Calculated properties

Crystal	Space group	System	Functional	Remark	Result
monoclinic In4GaAs2Sb3	Cm	(100)-plane biaxial strain: -0.75%	DFT-PBEsol	-	longest center-to-vertex distance in the Sb coordination polyhedron 2.832 angstrom; out-of-plane strain normal to (100) 0.573 %
monoclinic Sb4S3Te3	C2/m	(001)-plane biaxial strain: -1%	PBE+D3(BJ)	-	longest center-to-vertex distance in the Sb coordination polyhedron 3.057 angstrom; out-of-plane strain normal to (001) 0.798 %
orthorhombic Al4PSb3	Pmm2	(001)-plane biaxial strain: +2%	DFT-PBEsol	-	longest center-to-vertex distance in the Sb coordination polyhedron 2.719 angstrom; out-of-plane strain normal to (001) -2.113 %
monoclinic Ca2FeSbO6	P21/m	(100)-plane biaxial strain: +3%	DFT-PBE	not the ground state	longest center-to-vertex distance in the Sb coordination polyhedron 2.084 angstrom; out-of-plane strain normal to (100) -2.411 %
monoclinic barium zirconium antimonide (BaZrSb6)	C2/m	(001)-plane biaxial strain: -2.4%	DFT-PBE	-	longest center-to-vertex distance in the Sb coordination polyhedron 3.059 angstrom; out-of-plane strain normal to (001) 2.870 %
orthorhombic nickel gallium antimonide (Ni2GaSb)	Pmn21	(001)-plane biaxial strain: +1.2%	DFT-PBEsol	-	longest center-to-vertex distance in the Sb coordination polyhedron 2.617 angstrom; out-of-plane strain normal to (001) -1.889 %
orthorhombic gold silver indium antimonide (AuAg8In2Sb)	Amm2	-	DFT-PBE	-	longest center-to-vertex distance in the Sb coordination polyhedron 3.286 angstrom
monoclinic Ge2Sb2Se2Te3	Cm	(001)-plane biaxial strain: -2.4%	DFT-PBEsol	-	longest center-to-vertex distance in the Sb coordination polyhedron 3.096 angstrom; out-of-plane strain normal to (001) 1.346 %
orthorhombic Ni8As6BiSb	Fmm2	-	DFT-PBE	-	longest center-to-vertex distance in the Sb coordination polyhedron 2.563 angstrom
orthorhombic indium gallium aluminum antimonide (In2GaAlSb4)	Pmm2	uniaxial strain ∥ [010]: -1%	DFT (LDA)	-	longest center-to-vertex distance in the Sb coordination polyhedron 2.776 angstrom; mean transverse strain ε_trans 0.273 %
In4N2PSb	Cm	+1% biaxial strain in the (001) plane	DFT-r2SCAN	-	longest center-to-vertex distance in the Sb coordination polyhedron 2.833 angstrom; out-of-plane strain normal to (001) -1.223 %
monoclinic In3PAsSb	Cm	(100)-plane biaxial strain: -1.2%	DFT-PBEsol	-	longest center-to-vertex distance in the Sb coordination polyhedron 2.798 angstrom; out-of-plane strain normal to (100) 0.897 %
monoclinic Sn5SbAs6	Cm	(100)-plane biaxial strain: -1%	DFT-PBE	-	longest center-to-vertex distance in the Sb coordination polyhedron 2.805 angstrom; out-of-plane strain normal to (100) 0.961 %
orthorhombic Sb2WO6	Aea2	(010)-plane biaxial strain: -1%	DFT-PBEsol	-	longest center-to-vertex distance in the Sb coordination polyhedron 2.340 angstrom; out-of-plane strain normal to (010) 1.572 %
orthorhombic Al2AsSb	Pmn21	-	DFT-PBEsol	-	longest center-to-vertex distance in the Sb coordination polyhedron 2.663 angstrom
Al4PAs2Sb	Pmm2	+0.8% uniaxial strain along [100]	DFT-PBEsol	-	longest center-to-vertex distance in the Sb coordination polyhedron 2.643 angstrom; mean transverse strain ε_trans -0.210 %
In5PAs2Sb2	Imm2	-1.5% biaxial strain in the (001) plane	DFT-PBE	-	longest center-to-vertex distance in the Sb coordination polyhedron 2.848 angstrom; out-of-plane strain normal to (001) 1.544 %
monoclinic In3Ga3As5Sb	Cm	uniaxial strain ∥ [010]: +0.75%	DFT-PBE	-	longest center-to-vertex distance in the Sb coordination polyhedron 2.810 angstrom; mean transverse strain ε_trans -0.189 %
orthorhombic AlBSb2	Pmma	-	rev-vdW-DF2	-	longest center-to-vertex distance in the Sb coordination polyhedron 2.244 angstrom
orthorhombic indium gallium aluminum antimonide (InGaAl2Sb4)	Pmm2	-	DFT-PBEsol	-	longest center-to-vertex distance in the Sb coordination polyhedron 2.809 angstrom
monoclinic SbFeO2F2	C2/c	at a pressure of 6 GPa	DFT-r2SCAN	-	longest center-to-vertex distance in the Sb coordination polyhedron 2.160 angstrom; ΔV/V -7.294 %
Ga4P2AsSb	Amm2	-3% uniaxial strain along [100]	DFT-r2SCAN	-	longest center-to-vertex distance in the Sb coordination polyhedron 2.570 angstrom; mean transverse strain ε_trans 0.635 %
InAlAsSb	Pmm2	+0.75% biaxial strain in the (100) plane	DFT-PBE	-	longest center-to-vertex distance in the Sb coordination polyhedron 2.823 angstrom; out-of-plane strain normal to (100) -0.511 %
monoclinic InB2N2Sb	Cm	at a pressure of 3 GPa	DFT-PBEsol	-	longest center-to-vertex distance in the Sb coordination polyhedron 2.274 angstrom; ΔV/V -9.322 %
orthorhombic In3Al3AsSb5	Pmm2	(001)-plane biaxial strain: -1%	DFT-r2SCAN	-	longest center-to-vertex distance in the Sb coordination polyhedron 2.800 angstrom; out-of-plane strain normal to (001) 1.020 %
monoclinic BiSbSeTe2	P21/m	(010)-plane biaxial strain: +2.4%	PBE+D3(BJ)	-	longest center-to-vertex distance in the Sb coordination polyhedron 3.308 angstrom; out-of-plane strain normal to (010) -1.237 %
TaSbO5	Cmcm	-	DFT-PBE	-	longest center-to-vertex distance in the Sb coordination polyhedron 1.939 angstrom
In4SbBi3	Amm2	+1.6% uniaxial strain along [010]	DFT-PBEsol	-	longest center-to-vertex distance in the Sb coordination polyhedron 3.052 angstrom; mean transverse strain ε_trans -0.704 %
orthorhombic Ga3As2Sb	Imm2	-	DFT-PBEsol	-	longest center-to-vertex distance in the Sb coordination polyhedron 2.638 angstrom
Ge2Sb2SeTe4	Cm	-3% biaxial strain in the (010) plane	DFT-PBEsol	-	longest center-to-vertex distance in the Sb coordination polyhedron 3.103 angstrom; out-of-plane strain normal to (010) 0.331 %
In2GaAsSb2	Imm2	+1.5% uniaxial strain along [010]	DFT-PBE	-	longest center-to-vertex distance in the Sb coordination polyhedron 2.886 angstrom; mean transverse strain ε_trans -0.377 %
orthorhombic Ga2AlAs2Sb	Imm2	uniaxial strain ∥ [100]: +2.25%	DFT-r2SCAN	-	longest center-to-vertex distance in the Sb coordination polyhedron 2.626 angstrom; mean transverse strain ε_trans -0.520 %